{"compound": "Ga5NAs3P", "space_group": "R3m, no. 160", "method": "PET-OMat-S (machine-learned potential)", "bulk modulus [GPa]": 70}